Calculated properties

amorphous HfO2 with 6.7 F per nm², ligand transfer F* + SiHCl(CH3)2 → Cl* + SiHF(CH3)2, which hands Cl to a top Hf atom (originally bonded to 5 F and 1 O), 1.19 nm² cell | ωB97M-V//r2SCAN+rVV10 (remark: not checked against measurements; one patch of a glass that a learned potential made; the surface is metastable, as it has a lower form) | adsorption energy before reaction (negative if bound) -1.08 eV | reaction energy at infinite separation of both reactants and products -0.16 eV | energy change from the separated reactants to the products as adsorbed, desorption not included -0.83 eV | product desorption energy 0.67 eV
gaseous V(NH2)4, name: tetraamidovanadium | B2GP-PLYP-D3(BJ)//ωB97X-D3(BJ) (remark: not checked against measurements) | vertical ionization energy 6.98 eV | adiabatic ionization energy 6.36 eV | adiabatic electron affinity EA_ad 0.42 eV | E(neutral) − E(anion) at the anion's equilibrium geometry 1.00 eV
amorphous InGaZnO_x (In/Ga/Zn molar ratio 2/3/1), Ga atom (bonded to 4 O; 3.98 Å from the defect) at interstitial H (charge -1; as H on metal; nearest metals Ga at 1.8 Å, In at 2.0 Å, Ga at 2.8 Å, Ga at 3.0 Å and Ga at 3.2 Å) | HSE06 on r2SCAN geometries (remark: such values missed their lab check; a learned potential made the glass; usually not the lowest form at this charge) | ⁷¹Ga NMR quadrupolar coupling parameter C_Q -29.8 MHz
low-density amorphous structure of InGaZnO₄ at 5.53 grams per cubic centimetre, Ga atom (bonded to 4 O; 3.67 Å from the defect) at interstitial H (charge +1; as a hydroxyl; nearest metals Zn at 2.4 Å, In at 2.6 Å, In at 2.7 Å, Ga at 2.9 Å and In at 3.4 Å) | r²SCAN (remark: not checked against measurements; a learned potential made the glass; includes a lasting rearrangement of the glass; without the cell's charged background, about 0.2 eV higher per unit of positive charge; with the core hole its sign may differ) | Ga 1s binding energy shift without final-state effects, relative to the Ga average in the defect-free film 0.22 eV | initial-state chemical shift of the Ga 1s XPS binding energy from the same atom's defect-free value 0.01 eV
CH₃CH₂CH₂C* dissociation into CH₃CH₂CHC* and H* on the Si-terminated C49-TiSi₂(021) surface (a < c < b) | rev-vdW-DF2 (remark: not checked against measurements) | reaction energy for separately adsorbed reactants and products 0.28 eV
AlMe2Cl adsorbed on a free monolayer of MoS2, with one top S in 16 missing, coverage 0.72 per nm², intact | r2SCAN+rVV10 (remark: not checked against measurements; counts from the monomer, though the vapour can be largely dimers) | E_ad (negative values indicate attraction to the surface) -0.71 eV
gas-phase reaction SnMe2Cl2 → SnMeCl2 + Me | a collision-limit estimate on r2SCAN-D4//PBE0-D3(BJ) (remark: not checked against measurements) | upper bound on log10(k∞/s⁻¹) at 200 °C -9.7 | upper bound on log10(k∞/s⁻¹) at 300 °C -4.7 | upper bound on log10(k∞/s⁻¹) at 400 °C -1.3
Cu [Fm-3m], jump of one solute Pt atom into a neighboring Cu vacancy, 2.53 Å jump with fractional vector 0, 0.5, 0.5 | LAK + a wind-force scattering model (remark: the same calculation in r2SCAN missed its lab check) | K (= Z*_w·ρ, j ∥ jump direction, negative along the electron flow) -220 μΩ cm
isolated system of one neutral carbon atom and one neutral sulfur atom, lowest electronic state found, head-on collision, vs. center-of-mass energy | scalar-relativistic LDA (remark: not checked against measurements) | r_min at 1 eV 1.131 Å | r_min at 3 eV 1.104 Å | r_min at 10 eV 1.034 Å | r_min at 30 eV 0.913 Å | r_min at 100 eV 0.706 Å | r_min at 300 eV 0.4805 Å
TiP-type hafnium monophosphide, DFT-r2SCAN optimised crystal structure | HSE06 + Boltzmann transport with a constant mean free path (remark: not checked against measurements) | three-axis-averaged transverse orbital Δρ/ρ(0) at Bℓ = 100 T nm (ℓ the mean free path) 4.6 % | three-axis-averaged transverse orbital Δρ/ρ(0) at Bℓ = 1000 T nm (ℓ the mean free path) 120 % | orbital Δρ/ρ (B ∥ I, three-axis average, Bℓ = 100 T nm) 2.6 % | orbital Δρ/ρ (B ∥ I, three-axis average, Bℓ = 1000 T nm) 41 %
exit-channel complex of the gas-phase WBr₅ + CH₃ → WBr₄ + CH₃Br abstraction, S = 1 | ωB97X-D3(BJ) | r_W–Br (bond cleaved in the reaction) 2.71 Å | W–Br Mayer BO (bond cleaved in the reaction) 0.42 | r_C–Br (bond formed during the reaction) 1.93 Å | C-Br Mayer bond order (bond formed by the reaction) 0.97
amorphous InGaZnO_x (In/Ga/Zn molar ratio 2/1/1), H atom (of a hydroxyl; nearest O at 0.978 and 2.18 Å; its O has Zn at 2.06 Å (which has 4 O), In at 2.23 Å (5 O), In at 2.42 Å (6 O)) at interstitial H (charge +1; as a hydroxyl; nearest metals Zn at 2.5 Å, In at 2.7 Å, In at 2.8 Å, In at 3.2 Å and In at 3.2 Å) | r²SCAN (remark: such values missed their lab check, which had only other elements; a learned potential made the glass) | ²H QCC (C_Q) 0.259 MHz | η_Q 0.04